Calculated properties

| formula | symmetry | case | functional | result | observed |
|---|---|---|---|---|---|
| ordered CdSe0.25S0.75 | R3m | - | r2SCAN and r2SCAN+rVV10 | wavenumber of the highest-lying longitudinal polar phonon 298 cm⁻¹ | - |
| inverse weberite MnGaF5·2H2O | - | - | r2SCAN+U | specific heat c_v at 298 K 0.864 J g⁻¹ K⁻¹ | - |
| InPS4 | I-4 | - | DFT (r2SCAN) | refractive index n_⊥ for polarisation normal to c 2.242; refractive index for polarisation parallel to the c-axis 2.299 | refractive index = 2.3963 (at 546 nm, in the basal plane), refractive index = 2.5125 (at 508.6 nm, along c) |
| Ho2O2(SO4) | C2/c | at 600 K | DFT (r2SCAN) | median group velocity of heat-carrying phonons along the direction of lowest thermal conductivity 1.6 km/s; median τ_ph (heat carriers, lowest-κ direction) 3.0 ps | - |
| cesium strontium uranium selenide (Cs3Sr2USe6) | C2/m | temp. 600 K | r2SCAN+rVV10 | 50% quantile of the κ_L-weighted phonon frequency distribution 29 cm⁻¹; 90% quantile of the κ_L-weighted phonon frequency distribution 88 cm⁻¹ | - |
| Cu2CdGeSeS3 | Cm | at 300 K | DFT (r2SCAN) | 50% quantile of the κ_L-weighted phonon frequency distribution 32 cm⁻¹; 90% quantile of the κ_L-weighted phonon frequency distribution 59 cm⁻¹ | - |
| Na2SrMg(PO4)2 | C2/c | - | DFT (r2SCAN) | electron polaron coupling constant α 3.08; conduction-band polaron binding energy 179 meV; electron-polaron mass m_pol 0.90 m0; mean LO phonon frequency ω_LO 56 meV | - |
| CsCl-type FeCo | - | - | DFT (r2SCAN) | average linear thermal expansion coefficient at 1000 K 8.6 ppm/°C; average linear thermal expansion coefficient at 1300 K 8.5 ppm/°C | - |